First-principles data

[r2SCAN meta-GGA] SrPbZr2O6 in Pmm2, fixed CaPbZr2O6 cell: computed smallest valence-to-conduction band gap at the same k-point = 3.961 eV
[DFT-LDA] ordered Sr0.5Ca0.5HfO3 in I-42m, -2.4% isotropic strain within the (001) plane: computed smallest valence-to-conduction band gap at the same k-point = 4.089 eV
[r2SCAN0] ordered Ge0.3Si0.7 in R3m, pressure: 6 GPa: computed smallest valence-to-conduction band gap at the same k-point = 2.645 eV
[DFT (PBE)] GeBi3SbS7 in P3m1, -3% isotropic strain within the (0001) plane: computed smallest valence-to-conduction band gap at the same k-point = 0.656 eV